Q: What does r²SCAN+U give for ZnNiMnF6 in P-31c?
A: The field gradient Vzz (Zn) is 1.30 ×10²¹ V/m², the field gradient's asymmetry (Zn) is 0.00, the quadrupole coupling size (Zn) is 3.82 MHz, the highest NQR line (Zn) is 1.15 MHz, the field gradient Vzz (Ni) is 0.07 ×10²¹ V/m² and the field gradient's asymmetry (Ni) is 0.00.

Q: What does r²SCAN+U give for AlNiLa2O6 in C2/m, #12?
A: The field gradient Vzz (La) is 6.02 ×10²¹ V/m², the field gradient's asymmetry (La) is 0.99, the quadrupole coupling size (La) is 30.0 MHz, the highest NQR line (La) is 5.75 MHz, the field gradient Vzz (Ni) is -5.61 ×10²¹ V/m² and the field gradient's asymmetry (Ni) is 0.01.

Q: What does r²SCAN+rVV10 give for I-AuBr?
A: The field gradient Vzz (Br) is -41.1 ×10²¹ V/m², the field gradient's asymmetry (Br) is 0.13, the quadrupole coupling size (Br) is 307 MHz and the highest NQR line (Br) is 154 MHz.

Q: What does r2SCAN give for Pb2K2RbF7 in C2/m, #12?
A: The field gradient Vzz (Rb) is -6.39 ×10²¹ V/m², the field gradient's asymmetry (Rb) is 0.18, the quadrupole coupling size (Rb) is 20.6 MHz, the highest NQR line (Rb) is 10.4 MHz, the field gradient Vzz (K) is -3.47 ×10²¹ V/m² and the field gradient's asymmetry (K) is 0.49.